trimolybdenum silicide (space group Pm-3n), nitrogen displaced off-center from the silicon lattice site
functional: RPBE + defect scattering theory
remark: not checked against measurements
dρ_0/dc (c → 0): 14.0 μΩ cm per at.%

quartz (silicon(IV) oxide) (space group P3221), interstitial O, total magnetization (μB): 1 for q = +1, 0 for q = 0, metastable minimum for q = +1
functional: DD-r²SCAN
ΔQ (+1/0): 2.94 amu^½ Å
maximum atomic displacement between charge states +1 and 0: 0.35 angstrom

m-hafnium dioxide, vacancy–Mg complex (V_{O}–Mg_{Hf}), charge -2, on the O site with 4 Hf at 2.14 to 2.25 Å, atom: Hf with 6 O at 2.07 to 2.22 Å, 2.1 Å from the defect
functional: r²SCAN ΔSCF
remark: such values missed their lab check, which had only other elements; the frozen core may make Hf's shifts 10 to 20% too large
Hf 4f core-electron binding energy shift (ΔCEBE) relative to the pristine lattice: -1.19 eV
initial-state contribution to the Hf 4f core-level shift relative to the perfect crystal: -0.75 eV
final-state contribution to the Hf 4f core-level shift relative to the perfect crystal: -0.44 eV

gas-phase dissociative ionization e⁻ + Ge2 → Ge⁺ + Ge + 2 e⁻, parent molecule: digermanium
functional: B2GP-PLYP-D3(BJ)//ωB97X-D3(BJ)
remark: not checked against measurements; an atom's spin-orbit lowering may be too small
Eth (thermochemical, 0 K): 10.53 eV

elemental silicon-I, Mn interstitial, charge 0, spin 3/2, about C3v symmetry, nucleus: Si with 4 Si at 2.34 to 2.42 Å and 1 Mn at 2.43 Å, 2.43 Å from the atom with the most spin, mean of 3 alike
functional: r²SCAN on HSE06 geometries
remark: the isotropic part lacks core polarization
A_iso(²⁹Si): 13.9 MHz
b(²⁹Si) (A∥ = a + 2b): 2.11 MHz

gaseous SnH(SiH3), name: hydrido(silyl)tin
functional: binary-encounter-Bethe (BEB) theory on Hartree-Fock orbitals with an ωB97M-V threshold
remark: not checked against measurements
peak electron-impact TICS: 9.97 Å²
position of the maximum in the electron ionisation cross-section: 51 eV

isolated slab with 5 metal-atom layers built from bulk P21/c Hf0.5Zr0.5O2 in the (-111) orientation, clean (1×2) slab, Hf planes alternating with Zr planes
functional: LDA on r²SCAN+rVV10 geometries
remark: not checked against measurements
E_surf (mean of both faces): 1.3 J m⁻²
total energy relative to the bulk m-phase (P21/c): 368.1 meV per cation
magnitude of the vacuum-level offset between the two faces: 0.00 eV

amorphous indium gallium zinc oxide with an atomic ratio of In:Ga:Zn = 2:1:2, Ga atom (bonded to 4 O; to 5 O without the defect; 3.23 Å from the defect) at an O vacancy holding two H (charge 0; as two H on metals; the missing O was bonded to 1 In, 1 Ga and 2 Zn; nearest metals Zn at 2.0 Å, Zn at 2.0 Å, Ga at 2.5 Å, In at 2.8 Å and Zn at 3.1 Å)
functional: LAK on r²SCAN geometries
remark: such values missed their lab check; a learned potential made the glass; includes a lasting rearrangement of the glass
⁷¹Ga quadrupolar coupling constant C_Q: 21.9 MHz

gaseous Co(CO)2(NO)(PEt3)
functional: PBE0-D3(BJ)
permanent dipole moment: 5.00 D
highest occupied molecular orbital eigenvalue, ε_HOMO: -6.04 eV
computed HOMO–LUMO gap: 4.92 eV
E_ZPE: 592.9 kJ/mol
standard molar entropy at 298 K: 588 J/(mol K)
harmonic IR peak position of the most intense band: 1881 cm-1

bixbyite In2O3 (space group Ia-3), Cu on In's site, charge -1, spin 1/2, on the In site with 6 O at a mean 2.19 Å, about C2 symmetry, nucleus: In with 6 O at 2.15 to 2.23 Å, 3.29 Å from the atom with the most spin, mean of 2 alike
functional: HSE
remark: the isotropic part lacks core polarization
¹¹⁵In isotropic hyperfine constant: -27.9 MHz
axial hyperfine parameter b for indium-115 (with A∥ = a + 2b): 0.46 MHz

β-ZrF4(100), reaction Zr* + 4 F* + HCl(g) → Zr vacancy + ZrF3Cl(g) + HF(g) at a top Zr atom (originally bonded to 6 F), 1.54 nm² cell
functional: HSE06-D3(BJ)//r²SCAN+rVV10
remark: r2SCAN+rVV10 missed its lab check on which materials etch
ΔE_rxn per atom removed (overall reaction): 3.24 eV

gas-phase dissociative ionization e⁻ + GaH3(thf) → GaH3⁺ (as loosely held pieces) + THF + 2 e⁻, thf: tetrahydrofuran
functional: CCSD(T)//ωB97X-D3(BJ)
remark: not checked against measurements
Eth (thermochemical, 0 K): 11.06 eV

amorphous In-Zn oxide (In:Zn = 1:1), Zn atom (bonded to 4 O; 3.70 Å from the defect) at interstitial H (charge +1; as a hydroxyl; nearest metals Zn at 2.5 Å, Zn at 2.6 Å, Zn at 2.6 Å, Zn at 2.7 Å and Zn at 2.7 Å)
functional: HSE06 on r²SCAN geometries
remark: such values missed their lab check; a learned potential made the glass; the structure isn't a minimum in HSE06; includes a lasting rearrangement of the glass
⁶⁷Zn NQCC (C_Q): -33.4 MHz

B3-type AlN with cation-site occupancies of 16.7% B and 16.7% Y, stress-free, Al32B8Y8N48 SQS supercell, one configuration
functional: HSE06 on r²SCAN+rVV10 geometries
remark: not checked against measurements
ΔEv relative to wurtzite (anion alignment): 0.19 eV
conduction band minimum relative to that of the wurtzite phase, anion-aligned: -0.35 eV

amorphous Si3N4 with 4.3×10¹⁴ cm⁻² NH2 and 4.3×10¹⁴ cm⁻² NH, reaction N-H* + Si(nBu)(OH)3 → N-Si(nBu)(OH)2* + H2O (Si(nBu)(OH)3 = butyltrihydroxysilane), supercell area of 1.16 nm²
functional: rev-vdW-DF2//r²SCAN+rVV10
remark: r2SCAN+rVV10 missed its lab check on barriers; its edge-sharing tetrahedra may be unusually reactive; one patch of a glass that a learned potential made; the slab has a lower form
barrier height measured from the adsorbed state: 1.49 eV
saddle-point energy relative to the isolated reactants: 0.18 eV

gas-phase dissociative electron attachment e⁻ + SiMe3(SH) → SiMe2(SH)⁻ + CH3
functional: B2GP-PLYP-D3(BJ)//ωB97X-D3(BJ)
remark: not checked against measurements
Eth (thermochemical, 0 K): 2.46 eV